r2SCAN run on SiO2 (silica), migration of the Al interstitial, α-quartz, 3+ charge state (remark: this method missed its lab check) finished: barrier height for migration in the [0 0 1] direction = 0.18 eV
r2SCAN run on (100) Mo2CrB2 surface (P4/mbm), half a plane of Cr termination above B finished: surface energy per unit area = 3.2 J m-2
HSE06 run on BaWO4 (barium tungstate) (P21/c), V_O defect, Wyckoff position 4e at (0.22, 0.73, 0.55) (remark: further charges may be stable) finished: (2+/0) CTL above the VBM = 3.81 eV, (2+/0) CTL below the CBM = 1.32 eV
HSE06 run on (110) ordered SrTe0.2Se0.8 surface (I4/m), SrSe termination above SrSe and SrSe, from the bulk band edges finished: valence band maximum below the vacuum level = 4.9 eV
r²SCAN+rVV10 with HSE06 band edges run on Mg3TeSe2 (Cc), Sm on Mg's site, site 4a at 0.03 0.24 0.5 (remark: further charges may be stable) finished: 300 K emission peak width (FWHM) for capture of a VBM hole by the 0 charge state = 0.33 eV
r²SCAN+rVV10 with HSE06 band edges run on LiTlHPO3 (C2), V_P defect, chemical potential limit: equilibrium with host decomposition phases finished: formation energy with the Fermi level at midgap = 7.20 eV
r2SCAN run on (100) RbNTeO3F4 surface (P-1), O termination above O, half a plane of N2F4 and Rb, from the bulk band edges finished: EA = 4.0 eV
r2SCAN run on (110) Sc2AuGa2 surface (P4/mbm), half a plane of Au termination above Sc finished: surface relaxation Δz of the outer Au atoms (relative to the slab center, outward positive) = -0.27 Å
r2SCAN run on (103) Ba2SrIn2O6 surface (I4/mmm), Ba termination above O finished: surface energy per unit area = 1.1 J m-2
r²SCAN+U run on AgMnPO4 (silver manganese phosphate) (P-1), (010) surface plane, Ag termination above O (out of AgO), Ag (out of AgO) and PO finished: sphere-integrated magnetisation of the outermost manganese atoms = 4.14 μB
r²SCAN with HSE06 band edges run on Bi2Si3O9 (P63/m), Si_i defect, at the allowed chemical potentials that minimize its formation energy finished: formation energy in the +4 charge state with the Fermi level at the valence band maximum = -4.48 eV, formation energy in the +3 charge state with the Fermi level at the valence band maximum = -1.75 eV, formation energy in the +2 charge state with the Fermi level at the valence band maximum = 0.89 eV, formation energy in the +1 charge state with the Fermi level at the valence band maximum = 4.19 eV, formation energy in the -1 charge state with the Fermi level at the valence band maximum = 12.59 eV, formation energy in the -2 charge state with the Fermi level at the valence band maximum = 17.36 eV
r2SCAN run on (001) tetragonal chromium monoboride surface (I41/amd), Cr termination above B finished: surface energy per unit area = 3.0 J m-2
r²SCAN with HSE06 band edges run on Ag2SeO3 (silver selenite) (P21/c), V_O defect, Wyckoff position 4e at (0.31, 0.22, 0.81) (remark: further charges may be stable; From another starting structure this defect rearranged the whole cell, so a lower form exists, its energies are upper limits, and its levels may be wrong) finished: (2+/1+) CTL above the VBM = 1.03 eV, (2+/1+) CTL below the CBM = 2.32 eV, (1+/0) CTL above the VBM = 1.47 eV, (1+/0) CTL below the CBM = 1.88 eV
r2SCAN run on (101) HfFeP surface (Pnma), HfP termination above Hf finished: sphere-integrated magnetisation of the outermost iron atoms = 2.38 μB
r²SCAN+rVV10 run on MgIn2SnAs4 (I-42m), (101) surface, ending in half a plane of Mg over As finished: surface relaxation Δz of the outer Mg atoms (relative to the slab center, outward positive) = -0.88 Å
r²SCAN+rVV10 run on (101) ScAsS3 surface (Pnma), As termination above S and S, from the bulk band edges finished: EA = 4.2 eV